Simulation summary

Within PBEsol, Ru at the Σ7 (321)[-111] symmetric tilt grain boundary in fcc Cu (one solute atom per 0.96 nm²) (remark: the same calculation in r2SCAN missed its lab check) is found to have a segregation energy from a substitutional site in bulk Cu (negative if bound) (most stable site) of -0.14 eV.